Simulation summary

formula, system, theory, remark, result
"4H-SiC(000-1) with each top C singly capped by H, 3.1 H per nm² of which are replaced by I", "reaction H(surface) + HI(g) → I(surface) + H2(g), surface area of 0.98 nm² per cell", HSE06//r2SCAN+rVV10, r2SCAN+rVV10 missed its lab check on metals; on the hexagonally stacked one of this polytype's two terraces, "cumulative average reaction energy up to this coverage, starting from zero 0.64 eV; mean ΔE_rxn from 1.0 nm⁻² up to this coverage 0.66 eV"
"initially bare Si(100), with buckled dimers (p(2×2)), after adsorbing 6.8 S per nm²", "reaction H2S(g) → S(surface) + H2(g), 1.18 nm² cell", HSE06//r2SCAN+rVV10, "r2SCAN+rVV10 missed its lab check on metals; a rebuilt layer, which a real surface needn't reach", "cumulative average reaction energy up to this coverage, starting from zero -1.40 eV"
17.7 O per nm² adsorbed on fully H-capped Ge(110) (one H on every topmost Ge), "reaction O(g) → O(surface), surface area of 1.36 nm² per cell", HSE06//r2SCAN+rVV10, "r2SCAN+rVV10 missed its lab check on metals; a rebuilt layer, which a real surface needn't reach", "cumulative average reaction energy up to this coverage, starting from zero -5.27 eV"
"initially bare amorphous Al2O3, after replacing 2.7 O per nm² by 2 Br each", "reaction O(surface) + Br2(g) → 2 Br(surface) + 1/2 O2(g), 1.11 nm² cell", RPBE//r2SCAN+rVV10, "not checked against measurements; a rebuilt layer, which a real surface needn't reach; one patch of a glass that a learned potential made", "cumulative average reaction energy up to this coverage, starting from zero 0.55 eV"
initially clean Rh(111) after adsorption of 24.1 H atoms per nm², "reaction H(g) → H(surface), surface area of 0.75 nm² per cell", rev-vdW-DF2//r2SCAN+rVV10, "r2SCAN+rVV10 missed its lab check; a rebuilt layer, which a real surface needn't reach; r2SCAN+rVV10's magnetism here may be an artefact", "cumulative average reaction energy up to this coverage, starting from zero -2.68 eV"
initially clean Ir(100) after adsorption of 10.2 Cl atoms per nm², "reaction 1/2 Cl2(g) → Cl(surface), surface area of 1.18 nm² per cell", r2SCAN+rVV10, this method missed its lab check, "cumulative average reaction energy up to this coverage, starting from zero -1.93 eV; mean ΔE_rxn from 6.8 nm⁻² up to this coverage -1.16 eV"
initially clean Au(100) after adsorption of 23.8 F atoms per nm², "reaction 1/2 F2(g) → F(surface), surface area of 1.34 nm² per cell", r2SCAN+rVV10, "this method missed its lab check; a rebuilt layer, which a real surface needn't reach", "cumulative average reaction energy up to this coverage, starting from zero -1.77 eV; mean ΔE_rxn from 17.8 nm⁻² up to this coverage -1.53 eV"